Computed values

Crystal	Space group	System	Functional	Remark	Result
Co2 Fe5 Pt1	No. 160	biaxially strained by +1.5% in the (0001) plane	DFT-r2SCAN	-	net magnetic moment μ 2.3 μ_B/atom
F6 Pt1 Tl2	No. 164	-	HSE06+BSE	-	median energy of optical excitations 6.896 eV
H1 La1 O1	No. 166	-	MACE-MPA-0 (machine-learned potential)	-	incompressibility 81 GPa
Pt4Cu3Al	I4/mmm	-	DFT-r2SCAN	-	volume 14 A^3/atom
Au2 Ca1 Ge1 S2 Se2	No. 5	biaxially strained by +1.2% in the (100) plane	rev-vdW-DF2	-	theoretical min. direct gap 0.990 eV
Cl5 Rb2 Se1 V1	No. 107	-	DFT-HSE06	-	volume 29 A^3/atom
Pt4Co4Ge	I4/mmm	-	DFT-r2SCAN	-	formation energy from the elements -0.1 eV/atom
Hf1 O4 Sn1	No. 65	-	DFT-PBEsol	-	incompressibility 209 GPa
In2AlGa2P4As	Cm	-2.4% uniaxial strain along [100]	DFT-PBEsol	-	harmonic average of the effective mass of holes over crystal directions 0.314 m_0; total energy per atom referenced to zero strain 4.922 meV per atom; uniaxial stress (tension positive) -2.866 GPa
Bi2 Sb1 Te3	No. 164	uniaxial ε_[0001] = -4.5%, ε$_⊥$ = 0	r2SCAN+D3(BJ)	doubtful	total energy per atom referenced to zero strain 9.506 meV per atom
Ba3Pd2Cd2	Immm	-	DFT (LDA)	-	density of states within about 0.2 eV of the Fermi energy 0.550 states/eV per atom
LiNaSO4	I-4	-	PBEsol+D3(BJ)	-	formation energy from the elements -2.0 eV/atom
Zr4NO	I41md	-3% uniaxial strain along [001], other dimensions held	DFT-r2SCAN	-	mean nearest-neighbour (NN) spacing 2.234 angstrom; shortest bond length from N to its first coordination sphere 2.232 angstrom; largest N–ligand distance in the first coordination shell 2.248 angstrom
Al4 Ir1 Ni2 Pt1	No. 107	uniaxial [110] strain of -1.5%	DFT-PBEsol	-	volume 13 A^3/atom
As6S2Te7	C2/m	-	DFT (LDA)	doubtful: it includes the strain energy of another functional's geometry	formation energy from the elements 0.0 eV/atom
As1 S2	No. 5	-	r2SCAN+D3(BJ)	-	theoretical min. direct gap 2.269 eV
Co3 Nb1 Ni3 Ta1	No. 38	-	DFT-PBEsol	without LO-TO splitting	highest Γ-point phonon frequency 293 cm-1
ordered Fe$_3$Ga$_{0.5}$In$_{0.5}$	No. 123	-	PBEsol+DMFT	-	largest screened d-shell local moment in the paramagnetic phase 2.076 μ_B; largest equal-time local magnetic moment of any d shell 2.467 μ_B
Cr1 Cs1 Te2	No. 160	biaxially strained by +1% in the (0001) plane	DD-r2SCANH	-	net magnetic moment μ 0.8 μ_B/atom
Al1 As4 B3	No. 38	-	DFT-r2SCAN	-	incompressibility 112 GPa
Ga3Al2P4Sb	R3m	-2.25% biaxial strain in the (11-20) plane	GFN1-xTB (tight binding)	-	volume 22 A^3/atom
K2MgCl2I2	I4/mmm	-	DFT (LDA)	-	real refractive index (193 nm) 2.432; k (193 nm) 1.554; polarization-averaged long-wavelength refractive index 1.835; optical anisotropy Δn (n$_e$ − n$_o$) 0.054
Hg2 Si1 Te4	No. 1	-	DFT-r2SCAN	doubtful: it includes the strain energy of another functional's geometry	energy difference ΔE with respect to the I-4 ordered configuration 52.28 meV per atom
Co1 O6 Sc2 V1	No. 146	-	DFT-PBEsol	-	largest on-site spin moment 2.168 μ_B
ordered Y$_2$In$_{0.5}$Ga$_{0.5}$N	No. 187	-	DFT (LDA)	-	formation energy from the elements -1.3 eV/atom
C10F8	P21/c	+2.4% uniaxial strain along [010]	PET-OMat-S+D3(BJ) (machine-learned potential)	-	total energy per atom referenced to zero strain 0.062 meV per atom; uniaxial stress (tension positive) 0.082 GPa
La2NiGaO6	C2/m	no spin	DFT-r2SCAN	-	E − E(FM start) 380.2 meV per Ni atom
N	C2/c	at 2 GPa	DFT (LDA)	doubtful	harmonic average of the effective mass of holes over crystal directions 3.568 m_0
Co1 Fe4 In2	No. 166	uniaxial [0001] strain of +1.5%	PET-OMat-S (machine-learned potential)	-	total energy per atom referenced to zero strain 1.650 meV per atom; uniaxial stress (tension positive) 2.435 GPa
Ag2B2SSe3	P1	P1 order with 50% unlike pairs	PET-OMat-S (machine-learned potential)	-	incompressibility 72 GPa
Fe1 O6 Sb2	No. 136	-	DFT-PBEsol	-	formation energy from the elements -1.4 eV/atom
Ru3 V5	No. 123	+2.25% (001) biaxial strain, out-of-plane dimension fixed	PET-OMat-S (machine-learned potential)	-	total energy per atom referenced to zero strain 21.00 meV per atom; mean in-plane stress σ$_∥$ (positive = tensile) 10.59 GPa